Calculated properties

formula & space group & method & result \\
\hline
K$_2$CdI$_4$ & P2$_1$/m & r2SCAN+rVV10 & V$_{zz}$ at the Cd nucleus 2.47 ×10²¹ V/m²; η of the EFG at Cd 0.09 \\
V$_5$Cr$_3$ & P4/mmm & r²SCAN & DOS at the Fermi level 0.99 per eV per atom \\